DFT results

At the DFT-PBE level, CoAu2InP7 in P21/m shows an average volume per atom of 18.5 Å^3/atom.

At the DFT-PBE level, Ir4GeSi3 in R3 shows a ΔEf of -0.40 eV per atom.

According to rVV10, ScVBr6 in P-31m (-1% uniaxial strain along [1-100]) has a theoretical band gap Eg of 0.00 eV.

At the r²SCAN+rVV10 level, Li2PdO2 in Immm (-2.25% uniaxial strain along [010], other dimensions held) shows a strain energy per atom of 3.127 meV per atom and a uniaxial stress (tension positive) of -3.817 GPa.